According to transition-state theory on rev-vdW-DF2//r²SCAN+rVV10, the reaction MoCl5 → MoCl4* + Cl* at a full inhibitor layer of iodoethane (bound by EtI → C2H4* + I* + ½ H2; 2.7 per nm²), less one molecule per cell, on clean W(110) surface (at a gas pressure of 10 Pa, in a 1.48 nm² simulation cell) (remark: not checked against measurements; an unconfirmed saddle; its electronic state is in doubt; the inhibitors move aside, over an unknown barrier; the product can fall back, so it assumes a further step that takes 1 s; the reference layer relaxed to a lower form; with estimated vibrations) has a lg(r_net / s⁻¹) per site, competing pathways excluded, T = 250 °C of -0.2, a lg(r_net / s⁻¹) per site, competing pathways excluded, T = 400 °C of 0.0 and a lg(r_net / s⁻¹) per site, competing pathways excluded, T = 550 °C of 0.2.
At the r²SCAN+rVV10 level, the reaction Si-OH + HCl → Si-Cl + H2O of one molecule with one Si-OH bond in a-SiO₂ with OH:Si = 1:6 (Si₃₆O₇₅H₆ cell) (at a representative 1.62 Å Si–O bond, with the attacked Si coordinated by 4 O, and the leaving O by 1 H and 1 Si at 114° to that bond) (remark: this method missed its lab check on reaction energies; the glass is a bond-switching model) shows a reaction Gibbs energy including by-product desorption to the gas phase at 25 °C and 1 bar of each gas of 0.35 eV, a reaction Gibbs energy including by-product desorption to the gas phase at 400 °C and 1 bar of each gas of 0.32 eV and a reaction Gibbs energy including by-product desorption to the gas phase at 900 °C and 1 bar of each gas of 0.29 eV.
According to r²SCAN+rVV10, Cu3/Ir(111) (most stable structure located, not reacted with the substrate) (remark: this method missed its lab check) has an energy per atom to break the cluster up completely into isolated adatoms on the surface of 0.20 eV, a single-atom removal energy, referenced to an isolated adatom on the surface of 0.44 eV, an energy per metal atom referenced to the bulk phase of the metal of 0.28 eV and a binding energy per atom relative to free atoms (positive = bound) of 3.86 eV.
According to RPBE on rescaled PBEsol geometries, a (331)-oriented surface of TiN (titanium nitride) [Fm3̄m, no. 225] (off-axis (111) (N termination), non-reconstructed, step termination of lowest PBEsol energy at midpoint μ, min. coordination 3 at N, nitrogen deficiency of 0.67 atoms/period after accounting for bulk and terraces) (remark: not checked against measurements) has a work function φ of 4.03 eV. As measured, TiN (Fm-3m) has a work function of 4.7 eV.